Calculated properties

Within PBEsol ΔSCF on r2SCAN+rVV10 geometries, a surface Ti atom (bonded to 4 O, and to O of the adsorbate; 1.5 Å below the adsorbate-free surface's top heavy atom) beside the adsorbed product of the step OH* + MeOH → OMe* + H2O on hydroxylated anatase TiO<sub>2</sub>(001) at a terminal OH coverage of 4.7 nm⁻² (coverage 0.78 per nm²) (remark: the real surface's full reconstruction is left out; the product may have lower forms; less sure for a transition metal in a compound) is found to have an E<sub>B</sub>(Ti 2p3/2) − E<sub>B</sub>(substrate Ti 2p3/2) of -0.26 eV.
A surface Ti atom (bonded to 7 Si, and to N and Ti of the adsorbate; 0.2 Å above the adsorbate-free surface's top heavy atom) beside reacted Ti(NEtMe)4 (split into C9H24N3Ti (on Si and Ti) and C3H8N (on Ti)) on bare C54-TiSi2(001) (coverage 0.64 per nm²) was studied in PBEsol ΔSCF on r2SCAN+rVV10 geometries (remark: its lab check passed, but had no case like this; the thin slab distorts; the surface is metastable, as it has a lower form; other products may be lower), where its E<sub>B</sub>(Ti 2p3/2) − E<sub>B</sub>(substrate Ti 2p3/2) equals 0.78 eV.